Simulation summary

Crystal, System, Functional, Remark, Result
"aminated (001) surface of monoclinic HfO₂ with bridging NH₂ and OH densities of 3.8 and 3.8 nm⁻², respectively", "reaction HfCl4 → HfCl3* + Cl*, simulation cell cross-section 1.06 nm²", r2SCAN+rVV10, the slab has a lower form, length of the new Hf-N bond in the product 2.09 Å; length of the new Cl-Hf bond in the product 2.62 Å
clean TiN(100), "reaction RuO4 → RuO3* + O* at a full inhibitor layer of (dimethylamino)dimethyl(octyl)silane (bound by SiMe2(nOct)(NMe2) → SiC12H28N* + ½ H2; 1.1 per nm²), simulation cell cross-section 1.78 nm²", r2SCAN+rVV10, "not checked against measurements; from a constrained structure, not a true saddle; other bonds change too", "apparent barrier (transition state vs. separated reactants) -8.90 eV; ΔE_TS, inhibited minus uninhibited surface, each at its best site -1.91 eV"
(101) surface of α-cristobalite SiO₂ at a coverage of 4.9 OCH₃ nm⁻², "RuO4 adsorbed, simulation cell cross-section 1.63 nm²", transition-state theory on rev-vdW-DF2//r2SCAN+rVV10, not checked against measurements, log10(k_des/s⁻¹) for molecular desorption at 150 °C 12.6
bare Ru(0001), "reaction HfCp2Me2 → C12H15Hf* + H* (by C-H scission; HfCp2Me2 = bis(cyclopentadienyl)dimethylhafnium) at a full inhibitor layer of aniline (bound by aniline → C6H6N* + ½ H2; 1.9 per nm²), 1.57 nm² cell", r2SCAN+rVV10, -, Bader partial charge on the reacting Ru atom in the transition-state structure 0.06 e; Bader partial charge on the reacting C atom in the transition-state structure -0.26 e; Bader partial charge on the reacting H atom in the transition-state structure 0.00 e